crystal; case; method; remark; result
WO3(001) (monoclinic, clean surface); ordered monolayer of the thiol C4H10S (R-SH → RS* + H*, R = butyl, H* on a surface anion), Γ = 1.84 molecules nm⁻², 1/cell; optB88-vdW on rev-vdW-DF2 geometries; "not checked against measurements; protons moved, so the layer isn't quite the equation's product"; reaction energy per molecule (from the uncoated surface and the gas, negative if favourable) -1.37 eV
free-standing (111) slab of polar orthorhombic (Pca21) HfO2 with 5 cation layers; slab at +1.5% equibiaxial strain, polar axis along [001], coverage of 1 OH⁻ (positive face) and 1 H⁺ (negative face) per 46 Å²; one-shot HSE06 on r2SCAN+rVV10 orbitals and geometries; "not checked against measurements; sensitive to the arrangement of H; the k-mesh can miss a band edge"; "electron affinity (from the bulk band edge, polarization's positive face) 1.63 eV; electron affinity (from the bulk band edge, polarization's negative face) 1.01 eV"
low-density a-InGaZnO4 (ρ = 4.75 g/cm³); "O atom (neighbours Zn at 1.84 Å (which has 4 O), Ga at 1.92 Å (4 O), In at 2.08 Å (5 O); 3.6 Å from the defect) at interstitial H (charge -1; as H on metal; nearest metals Ga at 1.7 Å, In at 2.0 Å, In at 2.4 Å, In at 3.2 Å and Ga at 3.4 Å)"; HSE06 on r2SCAN geometries; "such values missed their lab check; a learned potential made the glass; usually not the lowest form at this charge"; "quadrupole coupling C_Q of ¹⁷O 3.70 MHz; field-gradient asymmetry η 0.11"
CH3C(C)CH(ads) on Al3Ti(110) with Al termination; -; rev-vdW-DF2; this method missed its lab check; formation energy (against CH4(g) and H2(g)) 4.06 eV